DFT results

* Ga5B3As8 [R3m]: PBEsol formation enthalpy 0.0 eV/atom
* In$_2$MnCuF$_6$ [Fm-3m]: r²SCAN (remark: doubtful) crystal density 5.389 g/cc, mean NN distance 2.232 angstrom, unit-cell edge length a 8.289 angstrom, average nearest-neighbor distance at the 6-coordinate Cu site 2.093 angstrom
* AuCu4In [P3m1]: PET-OMAD-S (machine-learned potential) lowest zone-centre optic mode frequency (negative when imaginary) 43.34 cm-1
* K$_2$Ca$_2$BiAs [P4mm]: MS1 cell volume per atom 38 Å3/atom
* Ta2AlC MAX phase [P63/mmc], +2.4% biaxial strain in the (10-10) plane: r2SCAN+SOC cell volume per atom 15 Å3/atom
* ordered Cs$_{1.5}$Rb$_{0.5}$S [P-4m2]: HSE06 calculated min. direct gap 2.858 eV
* SrS2 [I4/mcm]: LDA cell volume per atom 22 Å3/atom
* Ge$_3$Si$_2$C [P3m1]: GFN1-xTB (tight binding) cell volume per atom 20 Å3/atom